Calculated properties

According to HSE06 on r2SCAN geometries, a Zn atom (bonded to 4 O; to 5 O without the defect; 2.07 Å from the defect) at an O vacancy holding one H (charge +1; as H on metal; the missing O was bonded to 1 In and 3 Zn; nearest metals Zn at 2.0 Å, Zn at 2.1 Å, Zn at 2.4 Å, In at 2.5 Å and In at 3.0 Å) in amorphous In-Ga-Zn-O (In:Ga:Zn = 3:1:1) (remark: such values missed their lab check; a learned potential made the glass) has a quadrupole coupling C_Q of ⁶⁷Zn of -19.4 MHz.
According to DFT (r2SCAN), the C interstitial in monoclinic hafnium dioxide (net magnetization 0 μB (q = +4), 1 μB (q = +3), metastable geometry for q = +4) (remark: one charge is never the lowest (negative U); such energies were too low in their lab check) has a vertical emission energy if radiative (electron capture at charge +4) of 0.97 eV.
At the r2SCAN+SOC + Boltzmann transport with a constant mean free path level, SrPdIn2 in Cmcm (r2SCAN structure, axes a < c < b) (remark: the same calculation in r2SCAN missed its lab check) shows an ordinary weak-field Hall coefficient at 295 K (negative if electron-like) (field along a) of -2.39 ×10⁻¹⁰ m³/C, an ordinary weak-field Hall coefficient at 295 K (negative if electron-like) (field along b) of 4.50 ×10⁻¹⁰ m³/C, an ordinary weak-field Hall coefficient at 295 K (negative if electron-like) (field along c) of 1.32 ×10⁻¹⁰ m³/C and an ordinary weak-field Hall coefficient at 295 K (negative if electron-like) (averaged over directions) of 1.14 ×10⁻¹⁰ m³/C.
According to B2GP-PLYP-D3(BJ)//ωB97X-D3(BJ), gaseous SiH3(Me-amd) (name: (N,N'-dimethylacetamidinato)silane) (remark: not checked against measurements) has a vertical ionization energy of 8.24 eV and an adiabatic ionization energy (the cation is rearranged) of 7.19 eV.
At the LAK on r2SCAN geometries level, an O atom (bonded to 1 In, 1 Ga and 1 Zn at 1.79 to 2.05 Å) in a-InGaZnO<sub>4</sub> (cooling rate 3 K/ps) (defect-free quenched configuration #2) (remark: such values missed their lab check; a learned potential made the glass) shows a quadrupole coupling C_Q of ¹⁷O of 4.04 MHz.
According to DFT (r2SCAN), a Ga atom (bonded to 4 O; 3.21 Å from the defect) at an O vacancy holding two H (charge +2; as one H on metal and a hydroxyl; the missing O was bonded to 3 In; nearest metals In at 1.8 Å, In at 2.3 Å, In at 2.3 Å, In at 3.2 Å and In at 3.6 Å) in amorphous In-Ga-Zn oxide (In:Ga:Zn = 10:1:1) (remark: not checked against measurements; a learned potential made the glass; without the cell's charged background, about 0.2 eV higher per unit of positive charge; with the core hole its sign may differ) has an initial-state Ga 1s binding-energy shift (relative to its element's mean in the defect-free film) of 0.17 eV and an initial-state Ga 1s binding-energy shift (relative to the same atom without the defect) of 0.07 eV.
At the r2SCAN+rVV10 level, the etch step (*Ge)SiF3 + HF(g) → *GeH + SiF4(g) (HF breaking the last Si-Ge back bond; once the site has reacted with 2 F2) on Si<sub>0.5</sub>Ge<sub>0.5</sub>(100)(2×1) with one F per dimer atom (initial first coordination shell of one Si: F at 1.56, 1.59, 1.59 Å and Ge at 2.36 Å, in-plane cell area 1.22 nm²) (remark: one random arrangement of the alloy; other bonds change too; the saddle covers only a later part of the step) shows a zero-point correction to the activation barrier (from the start of the path) of -0.10 eV and a zero-point correction to the transition-state energy (relative to the separated reactants) of 0.00 eV.
According to HSE06 (relaxed in HSE06) + transition-state theory with r2SCAN prefactors, an O vacancy in amorphous In-Zn oxide (In:Zn = 5:1) (174-atom sample no. 7) (remark: a learned potential made the glass; not checked against measurements; the highest saddle's energy is only estimated; corrected for the glass's own relaxation) has an activation energy of the defect's diffusivity (charge +2, 100 to 400 °C) of 0.92 eV and a log10 of the diffusivity's Arrhenius prefactor in cm²/s (charge +2, 100 to 400 °C) of -1.2.
At the r2SCAN+rVV10//rev-vdW-DF2 level, the reaction Ru(dmbd)* + O* → Ru* + CH3C(CH2)C(CH3)CH2O* on Ru(10-15) (dmbd: 2,3-dimethylbutadiene) (remark: this method puts whole depositions too far uphill) shows a reaction energy (each species adsorbed separately) of 1.25 eV.
According to DFT (PBEsol), the Σ83 (119)[1-10] symmetric tilt grain boundary in diamond-cubic Si (remark: not checked against measurements; a lower structure may exist; may depend on the cell's size) has a grain boundary energy of 0.506 J/m².
At the transition-state theory on r2SCAN+rVV10 level, the reaction HfCp(NMe2)3 → C11H22HfN3* + H* (by C-H scission; HfCp(NMe2)3 = (cyclopentadienyl)tris(dimethylamido)hafnium) at a full inhibitor layer of C6H6 (bound by C6H6 → C6H5* + ½ H2; 2.7 per nm²) on bare W(110) (1.48 nm² cell, gas at 10 Pa) (remark: not checked against measurements; a product has no bond to the surface, and might desorb; with estimated vibrations) shows a log10 of the reverse rate constant in s⁻¹ (250 °C) of 8.0.
At the r2SCAN + Boltzmann transport with a constant mean free path level, Zr<sub>3</sub>Rh<sub>5</sub> in Cmcm (crystal structure from r²SCAN, cell edges b, c, a in order of increasing length) (remark: not checked against measurements) shows a transverse orbital magnetoresistance Δρ/ρ (averaged over three axes, with field times mean free path at 100 T nm) of 1.8 %, a transverse orbital magnetoresistance Δρ/ρ (averaged over three axes, with field times mean free path at 1000 T nm) of 35 %, a longitudinal orbital magnetoresistance Δρ/ρ (averaged over three axes, with field times mean free path at 100 T nm) of 0.69 % and a longitudinal orbital magnetoresistance Δρ/ρ (averaged over three axes, with field times mean free path at 1000 T nm) of 17 %.
At the r2SCAN+rVV10 level, wurtzite GaN with substitutional Zn (4.17% of cations) and substitutional O (4.17% of anions) (fully relaxed Ga<sub>46</sub>Zn<sub>2</sub>N<sub>46</sub>O<sub>2</sub> supercell, one special quasi-random structure) shows a mean Born effective charge of O (perpendicular to c) of -2.55 e and a mean Born effective charge of O (along c) of -2.77 e.
At the ωB97M-V//ωB97X-D3(BJ) level, the gas-phase dissociation Si(NMe2)3(OH)⁺ → Si(NMe2)3 + OH⁺ (remark: not checked against measurements) shows a dissociation energy at 0 K of 11.44 eV.
At the RPBE on r2SCAN geometries level, 1/2[1-10](111) slip in TiAl (titanium aluminide) in P4/mmm (2% biaxial compressive strain in the plane) (remark: not checked against measurements) shows a unstable stacking fault energy (also relaxed sideways) of 520 mJ/m².
At the PBEsol ΔSCF on r2SCAN+rVV10 geometries level, a surface Mo atom (bonded to O and 10 Mo, and to O of the adsorbate; 1.1 Å below the adsorbate-free surface's top heavy atom; one of 2 alike) beside intact adsorbed MoO2Cl2 on 0.5 ML O(3-fold hollow)/Mo(110)-(2×1) (surface concentration Γ = 0.89 nm⁻²) (remark: its lab check passed, but had no case like this; partly dissociated, with a bond stretched by over 18%) shows a core-level Mo 3d5/2 binding energy (from the Fermi level, calibrated to one measured line) of 228.15 eV and a core-level Mo 3d5/2 binding-energy shift (relative to the substrate's own line) of 0.25 eV.
At the PBE0-D3(BJ)//ωB97X-D3(BJ) level, the gas-phase dissociation InMe2(NMe3) → InMe2 + NMe3 (remark: not checked against measurements) shows a bond dissociation energy at 0 K of 0.63 eV.
At the HSE06-D3//r2SCAN+rVV10 level, imidazole adsorbed on α-cristobalite SiO2(101) with 4.9 single silanols per nm² (adsorbed as the whole molecule, 0.61 per square nanometre) (remark: the same calculation in r2SCAN+rVV10 missed its lab check) shows an adsorption energy (negative if bound) of -1.12 eV.
At the r2SCAN+rVV10 level, a 6-atom Mo cluster on monolayer 1T-HfS2 (lowest form found, unreacted with the surface) (remark: this method missed its lab check; rests on an intact structure that is metastable against reacting with the surface) shows a binding energy per atom against isolated adatoms (positive if bound) of 0.53 eV, an energy to detach one atom as an isolated adatom of 1.17 eV, an energy per atom relative to the bulk metal of 2.38 eV, a binding energy per atom against free atoms (positive if bound) of 3.60 eV, an energy to split into adsorbed clusters of 4 and 2 atoms of 2.08 eV and an energy to split into adsorbed clusters of 3 and 3 atoms of 2.68 eV.
According to DFT (PBEsol), the band of the N-H stretch of NH bonded to two Si (9 modes per cell) on β-Si3N4(0001) with 6.0 Si-H and 6.0 NH per nm² (simulation cell of 1.5 nm²) has a mean length of the stretching bonds of 1.022 Å.
According to HSE06 ΔSCF on r2SCAN+rVV10 geometries, a C atom (in CHO2; bonded to H and 2 O) of reacted HCOOH (split into CHO2 (on Zr) and H (on O)) on clean m-ZrO<sub>2</sub>(-111) (surface concentration Γ = 0.75 nm⁻²) (remark: not checked against measurements; other products may be lower; less sure, as electrons probably drifted into a level that the hole pulls down) has a core-level C 1s binding-energy shift (relative to C bonded to H and 2 O in gaseous HCOOH) of -1.64 eV.
At the DFT (r2SCAN) level, cleavage through a sheet of Pt on Al sites in the (111) plane of Al in Fm-3m (3.63 Pt per nm² or 1 per 4 primitive cells of the plane, neutral cell, cut between atomic planes 2.30 Å apart) shows a rigid separation energy (at a rigid opening of 0.25 Å) of 0.183 J/m², a rigid separation energy (at a rigid opening of 0.45 Å) of 0.465 J/m², a rigid separation energy (at a rigid opening of 0.65 Å) of 0.760 J/m², a rigid separation energy (at a rigid opening of 0.9 Å) of 1.074 J/m², a rigid separation energy (at a rigid opening of 1.4 Å) of 1.482 J/m² and a rigid separation energy (at a rigid opening of 2.2 Å) of 1.792 J/m².
According to DFT (r2SCAN), an O atom (bonded to 2 Ga and 1 Zn; 3.26 Å from the defect) at interstitial H (charge -1; as H on metal; nearest metals Ga at 1.6 Å, Ga at 2.2 Å, Ga at 3.0 Å, Zn at 3.1 Å and Zn at 3.3 Å) in amorphous Ga-Zn mixed oxide with a molar Ga-to-Zn ratio of 1:1 (remark: not checked against measurements; a learned potential made the glass; usually not the lowest form at this charge; without the cell's charged background, about 0.2 eV higher per unit of positive charge; with the core hole its sign may differ) has an initial-state O 1s binding-energy shift (relative to its element's mean in the defect-free film) of -0.08 eV and an initial-state O 1s binding-energy shift (relative to the same atom without the defect) of 0.01 eV.
At the DFT (PBEsol) level, wurtzite ZnO doped with 16.7% Mg on the cation sites (fully relaxed Zn<sub>40</sub>Mg<sub>8</sub>O<sub>48</sub> supercell, one special quasi-random structure) (remark: not checked against measurements) shows a lattice constant a of 3.236 Å and a lattice constant c of 5.198 Å.